First-principles data

Al8Sc3Ba (P3m1) by PET-OMat-S (machine-learned potential) => elastic constant C44 49.73 GPa, Poisson's ratio (Hill average) 0.217, longitudinal speed of sound in a polycrystal 6.115 km/s, transverse speed of sound in a polycrystal 3.676 km/s, elastic Debye temperature 444.4 K
Sr2MgP2 (Cmc21) by DFT-PBEsol => mean electron effective mass 0.36 electron masses
half-Heusler LiZnAs (F-43m), +2% uniaxial strain along [110], other dimensions held by DFT-r2SCAN => energy relative to the unstrained cell 2.698 meV/atom, uniaxial stress, positive in tension 2.526 GPa
HfSi4C5 (P3m1) by SCAN+rVV10 => hole mass (harmonic mean over directions) 0.672 m_e